Calculated properties

formula; symmetry; case; functional; remark; calculated band gap [eV]; measured
Ti2VO6; Pnnm; (100) surface, 9.3 Å film; hybrid DFT (HSE06); doubtful: the run may have ended in a false, metastable or unconverged electronic or spin state; 1.9; -
ordered Ga0.8Al0.2As; Imm2; (100) surface, film thickness 6.0 Å; HSE06@PBE; -; 0.9; Ga0.8Al0.2As (alloy, F-43m): band gap = 1.76 eV (film, low temperature, -400 mV bias, photocurrent onset)
LaCrCl2F4; I4/mmm; -; RS-DDH; -; 5.8; -
Ir3RhIn4; I4/mmm; (100) surface, film thickness 9.1 Å; hybrid DFT (HSE06); -; 0.0; -